Calculated properties

Q: What does r2SCAN's bands fitted to HSE06's (with spin-orbit coupling) give for CuCdAuSiTe4 (I-4) (temperature: 600, bands: hse06, carriers: electrons, doping: 19)?
A: The HSE06+SOC band gap of the bands used is 1.03 eV.

Q: What does r2SCAN+DMFT at 600 K with a fixed double counting give for Fe3CoSi4 (P2_1) (double counting: fixed, bands: r2scan, kelvin: 600) (remark: with mostly assumed scattering)?
A: The κel (DMFT, PM phase, T = 600 K) is 3.6 W/mK.

Q: What does HSE06 give for Si5As2 (C2/m)?
A: The calculated smallest direct gap is 1.51 eV.

Task: estimate the r²SCAN result for the (113) Ni2V8O15 surface (C2/c).
Answer: vacuum work function 4.11 eV

Q: What does r²SCAN give for SrThV2O8 (Pc)?
A: The theoretical density is 5.47 g cm⁻³, the decomposition energy (negative if stable) is 21 meV atom⁻¹ and the crystal binding energy relative to isolated atoms is 6.52 eV/atom.

Q: What does r²SCAN give for the (001) Cu2HgTiS4 surface (P-42m)?
A: The γ_surf is 0.51 J m-2.

Task: estimate the r²SCAN result for CaLuHf2N4 (Imma).
Answer: minimum ħω_p over polarizations 4.78 eV, principal plasma energy ratio ħω_p,mid/ħω_p,max 0.99, flat-surface solar absorptance 48 %, light transmittance τv of a layer of thickness 10 nm under daylight illumination 94 %, −ε′/ε″ (633 nm) 0.00 and optical reflectivity at a wavelength of 633 nm 3 %

Q: What does r2SCAN+rVV10 give for the (10-14) Ca2PtInGaAs3 surface (P-6m2)?
A: The γ_surf is 1.01 J m-2.

Task: estimate the r²SCAN result for CaLu2O4 (Pnma).
Answer: calculated band gap Eg 4.04 eV

Q: What does r²SCAN give for the (10-17) Cs4MgBi2 surface (R-3m)?
A: The γ_surf is 0.17 J m-2.

Task: estimate the PBEsol result for the (101) HoScZn surface (Pnma).
Answer: γ_surf 1.26 J m-2

Q: What does LDA give for YNiGa2 (Cmcm)?
A: The enthalpy of formation is -0.72 eV/atom.

Task: estimate the Boltzmann equation in r2SCAN result for CaSiTeO6 (P312) (temperature: 300).
Answer: isotropic average of the lattice thermal conductivity at room temperature at the r2SCAN level 13.5 W/mK, smallest principal value of the lattice thermal conductivity tensor at room temperature from the Boltzmann transport equation with r²SCAN 6.06 W/mK, ratio of maximum to minimum directional lattice thermal conductivity at room temperature from the Boltzmann transport equation with the r2SCAN functional 2.84, average frequency-normalised phonon linewidth at room temperature (Boltzmann transport, r2SCAN) 0.86 % and fraction of the phonon thermal conductivity carried by interband tunneling at room temperature (r2SCAN BTE) 1.24 %

Task: estimate the r²SCAN result for GdMnNi4 (F-43m).
Answer: enthalpy of formation -0.29 eV/atom

Q: What does r2SCAN+rVV10 give for Li5Au5Sb (P3m1)?
A: The magnetic moment per atom is 0.00 μB/atom.

Q: What does an independent-particle absorption spectrum (r2SCAN+rVV10, shifted to HSE06's gap) give for K2MgTe2 (Ibam)?
A: The calculated absorption onset relative to the band gap is 0.18 eV, the Δn at 589 nm is 0.048 and the 589 nm refractive index is 2.20.

Q: What does strained cells' stresses (r2SCAN) give for 6H-SiC (P6_3mc)?
A: The AMSET input longitudinal modulus is 498 GPa.

Q: What does phonons at Γ and the response to a field (r2SCAN+rVV10) give for Pb2PoTe (R-3m) (temperature: 300, bands: hse06, carriers: holes, doping: 19)?
A: The εs (AMSET input) is 433.6 and the effective PO phonon energy ħω_PO is 13 meV.

Task: estimate the r²SCAN result for the (121) LiBeTaO4 surface (Pnma).
Answer: γ_surf 1.02 J m-2

Task: estimate the r²SCAN result for the (100) K3Ga3Sn12Ge8 surface (Pm-3n) (remark: may be polar).
Answer: γ_surf 0.74 J m-2

Q: What does HSE06 give for NaLiMgSiS4 (Pc)?
A: The calculated band gap Eg is 4.70 eV.

Q: What does r2SCAN+rVV10 give for zinc-blende MgSe?
A: The theoretical density is 3.30 g cm⁻³ and the crystal binding energy relative to isolated atoms is 3.71 eV/atom.
In the lab, MgSe (phase not stated) shows a cohesive energy of 662 kJ/mol (heats of formation). In the lab, MgSe (rock salt, Fm-3m) shows a density of 4.21 g/cm³.

Task: estimate the r2SCAN+rVV10 result for LiCu3Bi8Te2 (R3m).
Answer: enthalpy of formation -0.10 eV/atom

Task: estimate the r²SCAN result for Cu3As (Pmmn).
Answer: bulk modulus B0 131 GPa